DFT (r2SCAN) run on Si, Ga_Si–In_Si center, ground-state configuration in each charge state finished: ε(-/0) − Ev = 0.41 eV, ∂(ε(0/-1) − E_VBM)/∂P = -5 meV/GPa, linear pressure coefficient of E_CBM − ε(0/-1) = -13 meV/GPa
r2SCAN-D4//ωB97X-D3(BJ) run on ReO2Br⁺ formation from gas-phase ReO3Br (e⁻ + ReO3Br → ReO2Br⁺ + O + 2e⁻) (remark: not checked against measurements) finished: thermochemical reaction threshold ΔE(0 K) = 15.76 eV
transition-state theory on HSE06-D3(BJ)//r2SCAN+rVV10 run on hydrogen-terminated germanium (111) with one Ge-H bond per top-layer atom, etch step (*Ge)3GeH + HBr(g) → (*Ge)2GeHBr + *GeH (HBr breaking the Ge-Ge back bond), 1.25 nm² surface cell (remark: r2SCAN+rVV10 missed its lab check on barriers) finished: common logarithm of the rate in s⁻¹ per empty site for crossing the barrier from the gas at 1 Torr and 25 °C = -21.3, common logarithm of the rate in s⁻¹ per empty site for crossing the barrier from the gas at 1 Torr and 250 °C = -10.8, common logarithm of the rate in s⁻¹ per empty site for crossing the barrier from the gas at 1 Torr and 600 °C = -5.0, common logarithm of the rate coefficient in s⁻¹ for crossing the barrier from the adsorbed state at 25 °C = -15.3, common logarithm of the rate coefficient in s⁻¹ for crossing the barrier from the adsorbed state at 250 °C = -3.4
PBE0-D3(BJ)//ωB97X-D3(BJ) run on reactant complex of the gas-phase oxygen transfer MoO3 + CO → MoO2 + CO2, spin multiplicity 1 (remark: not checked against measurements) finished: H − H(separated reactants) at 298 K = -128.2 kJ/mol